perovskite sodium antimonate in Pnma, orthorhombic by HSE06 -> calculated band gap 3.02 eV [measured: NaSbO3 (ilmenite, R-3): band gap = 3.6 eV]
Ga3PtSr3 in C2/m, monoclinic by r²SCAN -> calculated band gap 0.00 eV
MgCaK2Br6 in P21/c, monoclinic by HSE06 -> calculated band gap 5.68 eV
Sr4NiRu3O12 in Im-3m by HSE06 -> calculated band gap 0.00 eV